Q: What does r2SCAN with half a core hole give for an O atom (neighbours Ga at 1.80 Å (which has 4 O), Ga at 1.86 Å (5 O), In at 2.33 Å (6 O); 2.6 Å from the defect) at an O vacancy (charge 0; the missing O was bonded to 3 Ga; nearest metals Ga at 1.6 Å, Ga at 2.0 Å, Ga at 2.1 Å, In at 3.3 Å and Ga at 3.4 Å) in amorphous ternary oxide containing indium and gallium in a mole ratio of 1 to 2 (1 eV broadening, energy scale calibrated to ZnO's measured peak) (remark: such values missed their lab check; a learned potential made the glass; includes a lasting rearrangement of the glass)?
A: The O K-edge absorption threshold (taken at a cross-section of 0.25 Mb) is 531.96 eV, the O K-edge XAS centroid (528–548 eV) is 539.03 eV, the energy position of peak 1 of 2 in the O K-edge X-ray absorption near-edge structure is 535.2 eV and the absorption peak position E_peak at the O K edge (peak 2 of 2) is 537.9 eV.